NbF$_5$ adsorbed on H-precovered (9.8 nm⁻²) Si-terminated NbSi$_2$(10-12), 1.53 nm² cell / optB88-vdW//rev-vdW-DF2 (remark: the same calculation in rev-vdW-DF2 missed its lab check on clean surfaces; it may split as it lands) / E$_{ad}$ (negative = bound): -0.66 eV
SiH3(NMe2) adsorbed on fluorinated MgO(111), with 13.1 bridging F per nm², coverage 1.09 per nm², intact / ωB97M-V//r2SCAN+rVV10 (remark: not checked against measurements) / energy of adsorption, negative when adsorption is favorable: -0.41 eV
Si(OEt)4 adsorbed on bare GaN(10-10), coverage 0.55 per nm², intact / rev-vdW-DF2//r2SCAN+rVV10 (remark: not checked against measurements; partly dissociated, with a bond stretched by over 18%) / energy of adsorption, negative when adsorption is favorable: -3.10 eV
CH$_3$CH$_2$I adsorbed on the Mo(110) surface precovered with 8.9 × 10^14 Cl atoms/cm², 1.12 nm² cell / r2SCAN+rVV10//rev-vdW-DF2 (remark: the same calculation in rev-vdW-DF2 missed its lab check on clean surfaces) / E$_{ad}$ (negative = bound): -0.37 eV
Ti(C$_6$H$_6$)$_2$ on Si-terminated C54 TiSi$_2$(111) with preadsorbed N(CH$_3$)$_2$ (3.9 nm⁻²), 1.82 nm² cell / r2SCAN+rVV10//rev-vdW-DF2 (remark: the same calculation in rev-vdW-DF2 missed its lab check on clean surfaces) / E$_{ad}$ (negative = bound): -0.59 eV
adsorbed ClF$_3$ on Si(111):Cl with every surface Si site bearing one Cl, coverage 0.87 per nm², intact / RPBE-D3//r2SCAN+rVV10 (remark: not checked against measurements; at best metastable, as a reacted form is lower in r2SCAN+rVV10) / energy of adsorption, negative when adsorption is favorable: -0.14 eV
MeCpPtMe3 adsorbed on clean W(110), coverage 0.88 per nm², intact / rev-vdW-DF2 (remark: the same calculation in r2SCAN+rVV10 missed its lab check; partly dissociated, with a bond stretched by over 18%; at best metastable, as a reacted form is lower in r2SCAN+rVV10) / energy of adsorption, negative when adsorption is favorable: -4.07 eV
RuH$_2$(PF$_3$)$_4$ adsorbed on the Ru(0001) surface precovered with 7.5 × 10^14 O atoms/cm², 1.59 nm² cell / RPBE//rev-vdW-DF2 (remark: the same calculation in rev-vdW-DF2 missed its lab check on clean surfaces; an adsorbed state may be short-lived; it may split as it lands) / E$_{ad}$ (negative = bound): 1.65 eV
RuCl2(CO)3 adsorbed on Ru/Si-terminated CsCl-type RuSi(110) precovered with 3.1 N(CH3)2 per nm², 0.97 nm² cell / RPBE//rev-vdW-DF2 (remark: the same calculation in rev-vdW-DF2 missed its lab check on clean surfaces; the surface itself rearranges) / E$_{ad}$ (negative = bound): -0.20 eV / change in adsorption energy relative to the clean surface (positive = weaker binding): 0.98 eV
adsorbed AlBr$_2$Cl on the Al-terminated ZrAl$_3$(110) slab in the D0₂₃ structure / rev-vdW-DF2 (remark: this method missed its lab check) / E$_{ad}$ (negative = bound): -2.33 eV / energy of formation from Al(s), HBr(g), HCl(g) and H$_2$(g): -5.32 eV
C$_2$H$_4$ adsorbed on aminated monoclinic HfO$_2$(001), with 3.8 bridging NH$_2$ and 3.8 bridging OH per nm², coverage 0.95 per nm², intact / HSE06-D3//r2SCAN+rVV10 (remark: not checked against measurements; the surface is metastable, as it has a lower form) / energy of adsorption, negative when adsorption is favorable: -0.41 eV
MoH2Cp2 adsorbed on Si-terminated tetragonal MoSi2(112) precovered with 3.6 N(CH3)2 per nm², 1.65 nm² cell / optB88-vdW//rev-vdW-DF2 (remark: the same calculation in rev-vdW-DF2 missed its lab check on clean surfaces) / E$_{ad}$ (negative = bound): -0.69 eV